An ultrathin sheet of S2Se2SnTi in C2/m (1 layer) was studied in DFT (r2SCAN) (remark: doubtful: it includes the strain energy of another functional's geometry), where its heat of formation equals -0.8 eV/atom.

Within DFT (PBEsol), Al4Hf2C5 in R-3m is found to have a heat of formation of -0.4 eV/atom.